crystal	symmetry	case	theory	remark	result
solid Ga(C4H11N)(Me)Cl2 (C4H11N has SMILES CC(C)(C)N)	-	molecular crystal, space group P212121, 4 formula units per primitive cell, hypothetical packing copied from the Al analogue	rev-vdW-DF2	-	mean Ga-Cl bond length 2.246 angstrom; mean Ga-C bond length 1.954 angstrom; mean Ga-N bond length 2.039 angstrom; intermolecular d_min(Cl···H) 2.51 angstrom; closest intermolecular H···H contact 2.29 angstrom; intermolecular d_min(C···H) 2.95 angstrom
RuAl (CsCl-type) Σ9[1-10](221) STGB with Cl on Ru sites	-	solute coverage 1.25 atoms/nm²	PBEsol	not checked against measurements	ΔE_seg, most stable site, referenced to the like site in bulk RuAl (negative for binding) -1.67 eV
F on O's site in amorphous InGaZnO4	-	at an O site originally bonded to Ga at 1.83 Å, Ga at 1.85 Å, Zn at 1.96 Å, Fermi level at the conduction band minimum, against ½F2 and ½O2	DD-PBE0	a learned potential made the glass; not checked against measurements; one site in one model	E^f (q = +1) 0.18 eV
gas-phase dissociative ionization e⁻ + 2-C5F8 → CF3CFCCCF3⁺ + F + 2 e⁻	-	parent molecule: octafluoro-2-pentyne	ωB97M-V//ωB97X-D3(BJ)	-	thermodynamic threshold energy at 0 K 13.70 eV
beta-gallium oxide	C2/m	silicon on the gallium site complexed with a missing gallium atom, charge -1, spin 1/2, on the Ga site with 4 O at a mean 1.84 Å and the Ga site with 4 O at a mean 1.84 Å, about Cs symmetry, nucleus: O with 4 Ga at 1.87 to 2.12 Å, 2.56 Å from the atom with the most spin, mean of 2 alike	PBEsol on HSE06 geometries	this charge is never the stable one	a_iso(¹⁷O) -2.41 MHz; ¹⁷O anisotropic HFCC A_aniso (A∥ = A_iso + 2A_aniso) -7.73 MHz; ¹⁷O CQ -2.38 MHz; spin-up minus spin-down electron count in the atom's Voronoi cell 0.045 electrons
alpha-alumina	-	aluminum interstitial, charge -2, spin 1/2, about C3 symmetry, nucleus: Al with 6 O at 2.00 to 2.14 Å, 2.41 Å from the atom with the most spin	r2SCAN on HSE06 geometries	the state is in doubt; the isotropic part lacks core polarization	a_iso(²⁷Al) 45.9 MHz; axial hyperfine coupling constant b of ²⁷Al with A∥ = a + 2b 1.72 MHz
Ta-terminated rock-salt TaN(111) barrier layer of 7 atomic planes between bcc Mo(110) leads	-	written from the bottom layer up, lattice-matched with 6:5:6 surface cells, strains up to 0.9%, close-packed rows misoriented by 19° at the lower interface and 19° at the upper	PBEsol + Landauer transport	the same calculation in r2SCAN missed its lab check on sharp joins of pure metals; an idealized interface	RA 1.94 fΩ m²; average reflection probability R 70.4 %; Landauer G/A 0.3620 ×10¹⁵ S/m²
the reaction HCl* → Cl* + H* on Al/Rh-terminated RhAl(110)	-	-	optB88-vdW//rev-vdW-DF2	not checked against measurements	surface reaction energy ΔE, each adsorbate in its own cell -1.45 eV